Computed values

AsS₂Sb₂ [C2/m], Ta_Sb defect (5-fold site), 1 in 12; HSE06+D3(BJ); calculated HOMO-LUMO energy gap ΔEHL 0.000 eV
CuOY₃ [Cmcm]; r2SCAN; unit-cell parameter a 3.599 Å; lattice constant b 12.06 Å; lattice parameter c 9.391 Å